We ran PBE on Na3CO2I3 [C2/m, no. 12] and found that its net magnetic moment is 0.0 μB/atom. We ran r²SCAN+rVV10 on Sr2MnO3(OH) [P21, no. 4] and found that its net magnetic moment is 0.0 μB/atom. When CsBrF6 [R-3, no. 148] is calculated with r²SCAN+rVV10, the net magnetic moment is 0.0 μB/atom. When LiAgIn2Te4 [I-42m, no. 121] is calculated with r2SCAN, the net magnetic moment is 0.0 μB/atom.